DFT results

Calculations on InNaSe (P4/mmm) with LDA yield a Debye temperature derived from elastic moduli of 188.4 K.
Calculations on Heusler Co2VSi with GGA-PBE yield a Debye temperature derived from elastic moduli of 531.9 K.